First-principles data

We ran DFT (r2SCAN) on WCu in P4/mmm and found that its mean density of states in a window of roughly ±0.2 eV centred on E_F is 0.774 states/eV per atom and its average electron speed at the Fermi level is 4.932 10⁵ m/s.
We ran DFT (PBE) on Pb2ZrTiO6 in I4mm (remark: without LO-TO splitting) and found that its highest-frequency Γ mode without LO–TO splitting is 774 cm⁻¹.
We ran PBE+D3(BJ) on 3R-GaSe and found that its lowest optical-branch frequency at the BZ center (negative for an imaginary mode) is 53.59 cm⁻¹.
We ran DFT (PBE) on Sr2HfSnO6 in I4/m (-2% [110] uniaxial strain) (remark: doubtful) and found that its harmonic average of the effective mass of holes over crystal directions is 2.019 m₀.